Calculated properties

[HSE06 on r2SCAN geometries] amorphous InGaZnO4 of low density (5.53 g/cm³), In atom (bonded to 6 O at 2.08 to 2.60 Å), defect-free, quenched sample 3 (remark: such values missed their lab check, which had only other elements; a learned potential made the glass): C_Q(¹¹⁵In) = 151 MHz
[HSE06 on r2SCAN geometries] amorphous InGaZnO_x (In/Ga/Zn molar ratio 5/1/6), In atom (bonded to 5 O; 3.46 Å from the defect) at interstitial H (charge -1; as H on metal; nearest metals In at 1.8 Å, Zn at 2.2 Å, Zn at 2.5 Å, Zn at 3.2 Å and In at 3.3 Å) (remark: such values missed their lab check, which had only other elements; a learned potential made the glass; usually not the lowest form at this charge): C_Q(¹¹⁵In) = 187 MHz